Relaxed structures from a DFT study of Co on Si's site at the 30° Shockley partial in Si (Fd-3m)

They can include metastable forms and reference structures, such as a clean host or a free molecule. Learned potentials proposed many of the starting structures, and made any amorphous part.

The defect in the dipole's cell (CoSi575, charge -1), relaxed in r2SCAN:
576
Lattice="20.5541 -18.8822 0.9265 19.5229 18.8822 -0.7957 0 0 15.3992" pbc="T T T"
Si 11.99 9.036 -0.317
Si 27.573 9.811 -0.261
Si 25.389 6.663 -0.164
Si 25.365 9.012 -0.18
Si 14.23 9.819 -0.205
Si 14.251 12.188 -0.188
Si 16.552 3.534 -0.081
Si 23.236 3.527 -0.058
Si 16.499 5.891 -0.149
Si 23.177 5.88 -0.118
Si 18.726 6.669 -0.12
Si 18.705 9.027 -0.139
Si 20.93 9.807 -0.133
Si 20.937 12.164 -0.109
Si 23.158 12.948 -0.133
Si 16.493 12.962 -0.121
Si 16.545 15.324 -0.051
Si 23.19 15.305 -0.07
Si 21.026 2.741 -0.037
Si 18.79 16.109 -0.024
Si 12.379 -0.413 0.142
Si 18.919 -0.397 0.088
Si 14.551 0.389 0.071
Si 21.126 0.387 0.073
Si 12.422 -2.781 0.266
Si 25.786 -2.724 0.274
Si 28.091 -6.647 0.41
Si 10.288 -6.04 0.434
Si 10.284 -3.73 0.435
Si 30.319 -5.815 0.513
Si 30.331 -3.421 0.461
Si 8.05 -6.738 0.555
Si 5.876 -2.776 0.669
Si 32.585 -2.665 0.768
Si 5.947 -0.394 0.844
Si 3.782 0.409 0.935
Si 32.671 -0.262 1.01
Si 39.519 -0.404 1.069
Si 37.319 0.401 1.117
Si 4.061 2.764 1.158
Si 6.33 3.531 1.24
Si 6.376 5.897 1.318
Si 33.073 3.561 1.411
Si 33.115 5.909 1.466
Si 8.625 6.652 1.518
Si 28.712 6.69 1.612
Si 28.693 9.032 1.632
Si 10.873 9.85 1.58
Si 9.184 -0.626 1.716
Si 30.963 2.512 1.683
Si 10.949 2.694 1.681
Si 13.135 5.883 1.681
Si 26.513 5.88 1.747
Si 15.354 9.036 1.733
Si 13.173 3.518 1.764
Si 26.57 3.527 1.809
Si 19.845 5.881 1.814
Si 15.366 6.673 1.759
Si 22.063 6.662 1.806
Si 22.039 9.015 1.788
Si 17.587 9.814 1.781
Si 24.256 9.796 1.752
Si 24.254 12.145 1.773
Si 17.601 12.175 1.805
Si 19.833 12.956 1.824
Si 17.683 2.745 1.867
Si 24.364 2.743 1.866
Si 19.901 3.526 1.875
Si 19.88 15.314 1.892
Si 22.107 16.106 1.878
Si 15.599 -0.4 2.045
Si 22.283 -0.398 1.986
Si 11.244 0.367 2.038
Si 17.805 0.391 2.009
Si 24.491 0.39 1.958
Si 17.957 -16.112 2.085
Si 20.185 -15.317 2.07
Si 20.24 -12.958 2.146
Si 20.183 -3.535 2.117
Si 15.726 -2.755 2.13
Si 22.402 -2.751 2.126
Si 29.146 -0.171 2.104
Si 15.806 -12.178 2.197
Si 22.471 -12.17 2.165
Si 15.815 -9.825 2.225
Si 22.495 -9.807 2.196
Si 18.032 -9.032 2.19
Si 24.73 -9.019 2.245
Si 18.014 -6.678 2.179
Si 24.732 -6.649 2.228
Si 13.57 -5.91 2.241
Si 20.233 -5.89 2.171
Si 13.528 -3.556 2.192
Si 26.963 -3.455 2.235
Si 11.388 -9.074 2.346
Si 26.969 -5.839 2.308
Si 9.169 -2.887 2.326
Si 29.207 -2.589 2.335
Si 29.199 -9.846 2.404
Si 11.375 -6.735 2.369
Si 31.442 -6.648 2.466
Si 6.944 -5.964 2.498
Si 6.961 -3.623 2.543
Co 31.217 0.455 2.479
Si 33.684 -5.875 2.642
Si 33.713 -3.501 2.698
Si 7.252 0.364 2.693
Si 35.977 -2.751 2.796
Si 2.708 -0.406 2.852
Si 0.516 0.4 2.899
Si 36.113 -0.381 2.985
Si 33.902 0.455 3.046
Si 7.476 2.706 3.148
Si 34.181 2.794 3.296
Si 32.018 6.692 3.411
Si 9.747 3.435 3.536
Si 29.832 3.603 3.496
Si 9.752 5.827 3.477
Si 29.799 5.937 3.521
Si 11.99 9.036 3.532
Si 11.987 6.654 3.579
Si 14.226 9.829 3.642
Si 27.587 9.796 3.583
Si 14.319 2.737 3.73
Si 27.664 2.751 3.747
Si 16.495 5.886 3.7
Si 23.187 5.879 3.729
Si 18.722 6.667 3.73
Si 25.399 6.667 3.677
Si 18.705 9.025 3.708
Si 25.371 9.016 3.666
Si 20.931 9.807 3.715
Si 14.241 12.203 3.656
Si 20.943 12.165 3.737
Si 23.167 12.949 3.713
Si 16.485 12.969 3.726
Si 21.033 2.742 3.809
Si 16.545 3.527 3.77
Si 23.242 3.525 3.786
Si 16.529 15.332 3.794
Si 23.212 15.307 3.773
Si 18.772 16.113 3.825
Si 18.961 -0.395 3.925
Si 25.53 -0.394 3.929
Si 21.167 0.388 3.909
Si 27.707 0.386 3.881
Si 21.27 -16.114 3.988
Si 16.872 -15.311 4.033
Si 23.513 -15.32 4.016
Si 19.059 -2.75 4.031
Si 12.227 -0.43 4.047
Si 14.44 0.386 3.951
Si 16.912 -12.958 4.104
Si 23.574 -12.96 4.092
Si 19.131 -12.17 4.079
Si 19.145 -9.815 4.111
Si 21.368 -9.031 4.117
Si 21.353 -6.675 4.104
Si 16.901 -5.895 4.105
Si 23.579 -5.893 4.135
Si 16.85 -3.542 4.054
Si 23.535 -3.538 4.072
Si 12.416 -2.777 4.123
Si 25.753 -2.737 4.115
Si 25.816 -12.184 4.159
Si 12.505 -9.855 4.238
Si 25.845 -9.815 4.183
Si 14.708 -9.04 4.159
Si 14.692 -6.689 4.154
Si 28.083 -9.031 4.3
Si 28.095 -6.649 4.257
Si 10.245 -5.921 4.29
Si 10.225 -3.559 4.297
Si 30.345 -3.442 4.301
Si 8.048 -6.737 4.405
Si 30.331 -5.829 4.36
Si 5.917 -2.796 4.51
Si 32.618 -2.711 4.64
Si 6.128 -0.433 4.631
Si 3.919 0.391 4.735
Si 30.802 0.591 4.768
Si 39.436 -0.397 4.919
Si 32.882 -0.371 5.006
Si 37.221 0.402 4.96
Si 4.08 2.756 4.995
Si 6.344 3.521 5.073
Si 6.384 5.89 5.158
Si 33.105 3.604 5.25
Si 33.125 5.939 5.321
Si 30.907 2.836 5.401
Si 8.629 6.65 5.363
Si 10.874 9.848 5.432
Si 10.923 2.681 5.545
Si 13.127 5.872 5.534
Si 28.712 6.68 5.487
Si 28.695 9.025 5.495
Si 13.159 3.503 5.618
Si 26.503 5.893 5.604
Si 15.36 6.666 5.607
Si 15.352 9.032 5.577
Si 22.038 9.015 5.636
Si 17.587 9.811 5.627
Si 24.255 9.793 5.6
Si 24.25 12.142 5.626
Si 17.604 12.173 5.646
Si 17.687 2.746 5.713
Si 24.35 2.745 5.724
Si 19.904 3.527 5.721
Si 26.548 3.545 5.656
Si 19.847 5.882 5.661
Si 22.065 6.662 5.651
Si 19.836 12.955 5.667
Si 19.886 15.314 5.728
Si 22.116 16.108 5.714
Si 15.634 -0.401 5.85
Si 28.921 -0.364 5.786
Si 17.831 0.392 5.83
Si 17.938 -16.118 5.941
Si 20.17 -15.323 5.926
Si 22.251 -0.399 5.869
Si 24.447 0.391 5.851
Si 20.228 -12.964 5.997
Si 15.814 -12.163 6.043
Si 22.459 -12.176 6.016
Si 22.483 -9.816 6.046
Si 18.034 -9.028 6.041
Si 18.014 -6.675 6.033
Si 20.231 -5.891 6.023
Si 13.534 -3.56 6.04
Si 20.179 -3.535 5.969
Si 15.732 -2.756 5.971
Si 22.396 -2.752 5.978
Si 11.092 0.348 5.988
Si 15.819 -9.813 6.076
Si 24.717 -9.035 6.096
Si 24.712 -6.673 6.075
Si 13.575 -5.914 6.083
Si 26.913 -3.516 6.075
Si 11.388 -9.079 6.167
Si 11.379 -6.741 6.169
Si 26.943 -5.881 6.153
Si 29.141 -2.694 6.153
Si 29.201 -9.847 6.252
Si 31.444 -6.651 6.321
Si 9.144 -2.877 6.303
Si 6.938 -5.967 6.351
Si 6.944 -3.628 6.42
Si 33.687 -5.885 6.508
Si 33.725 -3.514 6.579
Si 2.755 -0.402 6.636
Si 7.092 0.392 6.644
Si 35.987 -2.756 6.663
Si 0.553 0.4 6.689
Si 36.134 -0.392 6.907
Si 9.142 -0.624 6.957
Si 33.927 0.425 7.004
Si 7.447 2.724 7.017
Si 34.149 2.784 7.153
Si 9.745 5.833 7.331
Si 32.023 6.714 7.269
Si 9.732 3.443 7.391
Si 29.845 3.547 7.395
Si 29.824 5.902 7.396
Si 11.984 6.652 7.43
Si 11.991 9.033 7.382
Si 27.575 9.806 7.428
Si 16.5 5.891 7.548
Si 25.388 6.668 7.532
Si 25.364 9.016 7.518
Si 14.231 9.815 7.491
Si 14.256 12.183 7.506
Si 14.333 2.737 7.577
Si 27.656 2.765 7.581
Si 16.553 3.534 7.618
Si 23.231 3.529 7.64
Si 23.176 5.881 7.581
Si 18.727 6.669 7.578
Si 18.706 9.027 7.557
Si 20.931 9.806 7.564
Si 20.937 12.164 7.587
Si 23.158 12.947 7.563
Si 16.499 12.957 7.574
Si 16.556 15.316 7.641
Si 23.191 15.304 7.625
Si 27.811 0.417 7.7
Si 21.022 2.741 7.662
Si 18.799 16.108 7.671
Si 21.282 -16.116 7.827
Si 12.381 -0.413 7.842
Si 18.918 -0.397 7.79
Si 25.611 -0.394 7.768
Si 14.554 0.389 7.772
Si 21.123 0.387 7.775
Si 16.852 -15.318 7.889
Si 23.524 -15.326 7.854
Si 23.577 -12.965 7.934
Si 19.125 -12.175 7.931
Si 16.843 -3.537 7.906
Si 23.532 -3.535 7.922
Si 19.052 -2.75 7.883
Si 16.903 -12.961 7.955
Si 25.82 -12.193 8.003
Si 19.143 -9.818 7.961
Si 25.843 -9.823 8.031
Si 14.705 -9.036 8.012
Si 21.367 -9.033 7.968
Si 14.682 -6.686 8.007
Si 21.354 -6.675 7.955
Si 16.893 -5.892 7.957
Si 23.579 -5.893 7.985
Si 12.423 -2.781 7.965
Si 25.756 -2.745 7.964
Si 12.491 -9.823 8.093
Si 28.086 -6.658 8.107
Si 10.289 -6.041 8.132
Si 10.284 -3.731 8.133
Si 28.082 -9.038 8.15
Si 8.051 -6.741 8.25
Si 30.321 -5.833 8.209
Si 30.322 -3.442 8.152
Si 5.877 -2.779 8.366
Si 32.595 -2.711 8.51
Si 5.946 -0.395 8.535
Si 3.78 0.409 8.621
Si 39.548 -0.406 8.748
Si 37.359 0.399 8.788
Si 32.808 -0.368 8.944
Si 4.062 2.763 8.854
Si 6.33 3.53 8.938
Si 6.375 5.895 9.017
Si 33.112 3.607 9.125
Si 33.13 5.945 9.174
Si 8.624 6.65 9.218
Si 28.701 6.715 9.319
Si 28.688 9.051 9.336
Si 10.875 9.845 9.28
Si 9.181 -0.627 9.414
Si 10.949 2.694 9.38
Si 30.904 2.873 9.361
Si 13.135 5.882 9.382
Si 26.505 5.895 9.45
Si 15.356 9.033 9.431
Si 13.174 3.518 9.464
Si 26.551 3.543 9.51
Si 19.845 5.883 9.515
Si 15.367 6.67 9.458
Si 22.065 6.663 9.507
Si 22.039 9.016 9.488
Si 17.59 9.811 9.479
Si 24.257 9.798 9.452
Si 24.253 12.146 9.473
Si 17.606 12.17 9.502
Si 19.837 12.953 9.522
Si 17.684 2.746 9.568
Si 24.352 2.745 9.569
Si 19.902 3.527 9.577
Si 19.887 15.31 9.589
Si 22.113 16.106 9.575
Si 15.602 -0.399 9.747
Si 22.27 -0.398 9.699
Si 28.823 -0.373 9.689
Si 11.242 0.366 9.737
Si 17.81 0.393 9.714
Si 24.471 0.391 9.675
Si 17.961 -16.115 9.781
Si 20.186 -15.319 9.768
Si 20.237 -12.962 9.844
Si 20.18 -3.534 9.819
Si 15.728 -2.754 9.831
Si 22.398 -2.752 9.828
Si 15.818 -12.159 9.898
Si 22.467 -12.178 9.863
Si 15.82 -9.81 9.926
Si 22.486 -9.818 9.895
Si 18.036 -9.026 9.89
Si 24.718 -9.038 9.945
Si 18.016 -6.673 9.88
Si 24.709 -6.676 9.926
Si 13.571 -5.907 9.941
Si 20.233 -5.889 9.872
Si 13.529 -3.554 9.892
Si 26.903 -3.523 9.93
Si 11.387 -9.068 10.048
Si 26.94 -5.886 10.006
Si 9.168 -2.888 10.024
Si 29.127 -2.702 10.014
Si 30.892 0.612 9.965
Si 29.2 -9.849 10.104
Si 11.376 -6.73 10.07
Si 31.448 -6.655 10.165
Si 6.946 -5.969 10.197
Si 6.961 -3.627 10.242
Si 33.699 -5.902 10.349
Si 33.744 -3.538 10.412
Si 7.246 0.363 10.391
Si 36.013 -2.771 10.499
Si 2.723 -0.407 10.544
Si 0.538 0.4 10.588
Si 36.294 -0.416 10.705
Si 34.13 0.387 10.775
Si 7.474 2.705 10.847
Si 34.2 2.765 10.995
Si 32.029 6.712 11.122
Si 9.746 3.434 11.236
Si 9.751 5.827 11.178
Si 11.99 9.035 11.235
Si 29.803 3.708 11.262
Si 29.791 6.016 11.252
Si 11.986 6.653 11.279
Si 14.23 9.817 11.345
Si 27.588 9.796 11.295
Si 14.319 2.737 11.431
Si 27.66 2.77 11.436
Si 16.495 5.886 11.401
Si 23.187 5.881 11.433
Si 18.722 6.668 11.43
Si 25.398 6.672 11.384
Si 18.705 9.026 11.41
Si 25.369 9.021 11.369
Si 20.931 9.808 11.415
Si 14.251 12.186 11.363
Si 20.943 12.166 11.439
Si 23.167 12.949 11.414
Si 16.495 12.955 11.429
Si 21.034 2.743 11.513
Si 16.545 3.528 11.471
Si 23.244 3.526 11.495
Si 16.549 15.314 11.498
Si 23.213 15.308 11.475
Si 18.789 16.107 11.526
Si 18.966 -0.393 11.634
Si 25.539 -0.392 11.644
Si 21.174 0.39 11.626
Si 27.715 0.405 11.598
Si 21.277 -16.114 11.684
Si 16.884 -15.314 11.731
Si 23.518 -15.32 11.713
Si 19.062 -2.747 11.735
Si 12.225 -0.43 11.747
Si 14.439 0.386 11.651
Si 16.917 -12.958 11.803
Si 23.575 -12.96 11.791
Si 19.136 -12.171 11.779
Si 19.146 -9.814 11.811
Si 21.369 -9.031 11.818
Si 21.353 -6.674 11.806
Si 16.905 -5.891 11.806
Si 23.578 -5.893 11.837
Si 16.853 -3.538 11.756
Si 23.531 -3.536 11.776
Si 12.415 -2.776 11.823
Si 25.751 -2.741 11.821
Si 25.817 -12.184 11.859
Si 12.509 -9.838 11.943
Si 25.844 -9.816 11.884
Si 14.713 -9.03 11.862
Si 14.694 -6.681 11.855
Si 28.084 -9.034 12.001
Si 28.094 -6.653 11.957
Si 10.244 -5.918 11.991
Si 10.224 -3.557 11.998
Si 30.345 -3.443 11.997
Si 8.048 -6.737 12.11
Si 30.332 -5.832 12.054
Si 5.918 -2.797 12.21
Si 32.636 -2.732 12.332
Si 6.125 -0.433 12.333
Si 3.916 0.391 12.441
Si 30.956 0.606 12.422
Si 39.51 -0.406 12.628
Si 33.018 -0.402 12.673
Si 37.328 0.399 12.677
Si 4.081 2.756 12.696
Si 6.344 3.521 12.773
Si 33.14 3.605 12.948
Si 6.384 5.891 12.859
Si 33.142 5.943 13.02
Si 30.941 2.853 13.094
Si 8.63 6.652 13.064
Si 10.873 9.854 13.132
Si 10.921 2.681 13.245
Si 13.126 5.872 13.235
Si 28.717 6.684 13.234
Si 28.696 9.029 13.216
Si 13.158 3.503 13.318
Si 26.508 5.894 13.307
Si 15.36 6.665 13.309
Si 15.353 9.029 13.282
Si 22.038 9.016 13.337
Si 17.587 9.81 13.331
Si 24.254 9.794 13.304
Si 24.249 12.143 13.328
Si 17.687 2.747 13.414
Si 24.363 2.744 13.429
Si 19.904 3.528 13.424
Si 26.561 3.545 13.366
Si 19.846 5.883 13.362
Si 22.064 6.663 13.354
Si 17.606 12.17 13.354
Si 19.837 12.954 13.371
Si 19.889 15.313 13.436
Si 22.118 16.108 13.419
Si 29.02 -0.336 13.454
Si 17.828 0.393 13.532
Si 17.961 -16.114 13.639
Si 20.186 -15.316 13.624
Si 15.632 -0.401 13.55
Si 22.283 -0.394 13.583
Si 24.493 0.393 13.583
Si 20.237 -12.958 13.697
Si 15.826 -12.156 13.743
Si 22.466 -12.17 13.717
Si 22.489 -9.81 13.747
Si 18.04 -9.023 13.742
Si 18.018 -6.67 13.734
Si 20.236 -5.886 13.726
Si 13.534 -3.559 13.741
Si 20.186 -3.531 13.672
Si 15.731 -2.755 13.672
Si 22.404 -2.748 13.685
Si 11.089 0.348 13.688
Si 15.824 -9.807 13.776
Si 24.722 -9.027 13.797
Si 24.72 -6.663 13.776
Si 13.575 -5.912 13.784
Si 26.929 -3.499 13.778
Si 11.388 -9.074 13.873
Si 11.378 -6.737 13.87
Si 26.954 -5.868 13.853
Si 29.165 -2.676 13.852
Si 29.201 -9.845 13.954
Si 31.442 -6.643 14.024
Si 9.143 -2.876 14.004
Si 6.937 -5.965 14.055
Si 6.942 -3.627 14.123
Si 33.691 -5.891 14.206
Si 33.731 -3.524 14.277
Si 7.089 0.392 14.347
Si 35.997 -2.765 14.353
Si 2.762 -0.403 14.354
Si 0.565 0.399 14.418
Si 36.209 -0.406 14.581
Si 34.029 0.421 14.648
Si 9.14 -0.623 14.659
Si 7.446 2.724 14.718
Si 34.179 2.783 14.854
Si 9.744 5.833 15.031
Si 32.029 6.707 14.968
Si 9.731 3.443 15.092
Si 29.856 5.839 15.115
Si 11.983 6.654 15.129
Si 29.923 3.454 15.161
Si 14.332 2.737 15.277
Si 27.695 2.761 15.276
Si 21.285 -16.114 15.531
Si 25.725 -0.373 15.488
Si 27.974 0.434 15.46
Si 16.871 -15.311 15.582
Si 23.526 -15.323 15.556
Si 23.58 -12.962 15.636
Si 19.133 -12.169 15.631
Si 16.843 -3.538 15.606
Si 23.555 -3.52 15.626
Si 19.051 -2.75 15.584
Si 16.912 -12.957 15.655
Si 25.822 -12.189 15.705
Si 19.149 -9.812 15.662
Si 25.847 -9.818 15.732
Si 14.706 -9.039 15.712
Si 21.374 -9.024 15.669
Si 14.683 -6.688 15.707
Si 21.365 -6.666 15.656
Si 16.893 -5.893 15.657
Si 23.593 -5.879 15.687
Si 12.493 -9.829 15.791
Si 28.083 -9.03 15.852
